Computed values

When the (11-20) Si3CGe2 surface (space group No. 156) (slab thickness = 5.5 Å) is calculated with DFT-PBEsol, the work function is 4.86 eV.
We ran DFT-PBEsol on the (010) HfTiNbN3 surface (space group No. 44) (slab thickness = 4.4 Å) and found that its work function is 2.89 eV.
We ran DFT-PBE on the (10-10) α-Hf surface (slab thickness = 5.5 Å) and found that its work function is 3.98 eV. Measurements on Hf (P63/mmc) find a work function of 3.53 eV (Richardson plot, bulk metal, thermionic emission).
When the (11-20) CoAg surface (space group No. 187) (slab thickness = 8.0 Å) is calculated with DFT-r2SCAN, the work function is 4.16 eV.
When a (100) film of TaGa3 (about 10 Å thick) is calculated with DFT-PBEsol, the work function is 4.51 eV.
When the (110) Ru2FePb surface (space group No. 225) (slab thickness = 6.6 Å) is calculated with DFT-r2SCAN (remark: doubtful), the work function is 4.34 eV.
We ran DFT-r2SCAN on the (010) TiGeSi surface (space group No. 43) (slab thickness = 10.8 Å) and found that its work function is 3.89 eV.
We ran DFT-PBE on the (11-20) ordered W0.5Mo0.5N surface (space group No. 156) (slab thickness = 7.3 Å) and found that its work function is 4.21 eV.
We ran DFT-PBEsol on the (010) Lu2AlGaB8 surface (space group No. 38) (slab thickness = 9.2 Å) and found that its work function is 4.24 eV.
We ran DFT-r2SCAN on the (100) AgAl5 surface (space group No. 12) (slab thickness = 7.0 Å) and found that its work function is 4.03 eV.
When the (001) PtCu2 surface (space group No. 71) (slab thickness = 11.9 Å) is calculated with DFT-r2SCAN, the work function is 4.47 eV.
We ran DFT (LDA) on the (010) CrTaN2 surface (space group No. 8) (slab thickness = 6.2 Å) (remark: not the ground state) and found that its work function is 3.77 eV.